DFT results

[vdW-DF2] alpha-PbO2-type GeO2, vanadium substitutional on germanium, 1 in every 8 substituted: substitutional energy = -3.03 eV
[r2SCAN] monoclinic ZrO2 [P21/c], Zn substituting for Zr, 1 in 8: substitutional energy = 10.93 eV
[LDA] alpha-Ti3C2Si, boron substitutional on carbon (B_C), 1 in every 16 substituted (remark: doubtful: it includes the strain energy of another functional's geometry): substitutional energy = 1.21 eV
[LDA] RuIr2Cu2Al4 [C2], Fe substituting for Ru, 1 in 4 (remark: doubtful: it includes the strain energy of another functional's geometry): substitutional energy = -0.67 eV